We ran PET-OMAD-S (machine-learned potential) on Ga2AlSbAs2 in Cm and found that its Hill-averaged shear modulus G$_H$ is 35.13 GPa, its Hill-averaged Young's modulus is 87.96 GPa, its Poisson's ratio from the Hill-averaged bulk and shear moduli is 0.252, its empirically predicted hardness H$_V$ is 5.305 GPa, its polycrystalline longitudinal sound velocity is 4.637 km/s and its transverse acoustic velocity v$_T$ in polycrystalline form is 2.671 km/s. We ran MACE-MPA-0 (machine-learned potential) on In$_2$AlNSb$_2$ in I$\bar{4}$m2 (remark: doubtful: the cell is unstable against strain in DFT) and found that its Hill-averaged shear modulus G$_H$ is 19.13 GPa, its Hill-averaged Young's modulus is 51.93 GPa, its C11 is 83.59 GPa, its C12 is 40.04 GPa, its C13 is 54.33 GPa and its C33 is 84.36 GPa. When TiRu2Al3 in P4/mmm is calculated with PET-OMat-S (machine-learned potential), the Hill-averaged shear modulus G$_H$ is 76.15 GPa, the Hill-averaged Young's modulus is 194.1 GPa, the C11 is 245.6 GPa, the C12 is 106.3 GPa, the C13 is 111.2 GPa and the C33 is 165.4 GPa. We ran PBEsol on TiAg$_2$ in P4/nmm and found that its Hill-averaged shear modulus G$_H$ is 36.22 GPa, its Hill-averaged Young's modulus is 98.69 GPa, its C11 is 194.8 GPa, its C12 is 60.04 GPa, its C13 is 106.8 GPa and its C33 is 138.7 GPa. When Na$_2$YKI$_5$Br in P1 is calculated with PET-OMat-S (machine-learned potential), the Hill-averaged shear modulus G$_H$ is 3.94 GPa, the Hill-averaged Young's modulus is 10.22 GPa, the Poisson's ratio from the Hill-averaged bulk and shear moduli is 0.296, the polycrystalline longitudinal sound velocity is 1.993 km/s, the transverse acoustic velocity v$_T$ in polycrystalline form is 1.072 km/s and the θ$_D$ from elastic constants is 101.7 K. When Ta$_2$V$_2$CN$_3$ in Pmm2 is calculated with MACE-MPA-0 (machine-learned potential), the Hill-averaged shear modulus G$_H$ is 145.1 GPa, the Hill-averaged Young's modulus is 380.4 GPa, the Poisson's ratio from the Hill-averaged bulk and shear moduli is 0.311, the polycrystalline longitudinal sound velocity is 7.045 km/s, the transverse acoustic velocity v$_T$ in polycrystalline form is 3.690 km/s and the θ$_D$ from elastic constants is 568.7 K. When BaSiS$_3$ in C2/m is calculated with MACE-MPA-0 (machine-learned potential), the Hill-averaged shear modulus G$_H$ is 9.46 GPa, the Hill-averaged Young's modulus is 25.42 GPa, the Poisson's ratio from the Hill-averaged bulk and shear moduli is 0.344, the polycrystalline longitudinal sound velocity is 3.498 km/s, the transverse acoustic velocity v$_T$ in polycrystalline form is 1.708 km/s and the θ$_D$ from elastic constants is 190.9 K. When TaAgPtZn in I-4m2 is calculated with PET-OMat-S (machine-learned potential), the Hill-averaged shear modulus G$_H$ is 25.27 GPa, the Hill-averaged Young's modulus is 72.22 GPa, the C11 is 224.7 GPa, the C12 is 112.8 GPa, the C13 is 172.2 GPa and the C33 is 180.6 GPa. We ran PET-MAD-S 1.6 (machine-learned potential) on HgCd5S2Te4 in P3m1 and found that its Hill-averaged shear modulus G$_H$ is 12.39 GPa, its Hill-averaged Young's modulus is 33.89 GPa, its C11 is 60.41 GPa, its C12 is 34.79 GPa, its C13 is 30.42 GPa and its C33 is 73.67 GPa. When MgSc$_2$ZrN$_4$ in I$\bar{4}$2m is calculated with MACE-MPA-0 (machine-learned potential), the Hill-averaged shear modulus G$_H$ is 45.20 GPa, the Hill-averaged Young's modulus is 121.0 GPa, the C11 is 157.0 GPa, the C12 is 107.0 GPa, the C13 is 107.2 GPa and the C33 is 170.2 GPa. When IrRu in Pmma is calculated with PET-OMAD-S (machine-learned potential), the Hill-averaged shear modulus G$_H$ is 194.4 GPa, the Hill-averaged Young's modulus is 491.6 GPa, the highest Γ-point phonon frequency of the simulation cell is 238.6 cm-1, the mixing enthalpy (reference states: Ru and Ir, both in space group P63/mmc) is -69.15 meV per atom, the Poisson's ratio from the Hill-averaged bulk and shear moduli is 0.264 and the polycrystalline longitudinal sound velocity is 5.833 km/s. We ran rVV10 on Ge$_3$S$_5$Se in Cm and found that its Hill-averaged shear modulus G$_H$ is 21.34 GPa, its Hill-averaged Young's modulus is 54.37 GPa and its Poisson's ratio from the Hill-averaged bulk and shear moduli is 0.274.